Simulation summary

| crystal | symmetry | functional | theoretical energy gap [eV] |
|---|---|---|---|
| KAg3TiSe4 | P-43m | evGW@r2SCAN | 2.45 |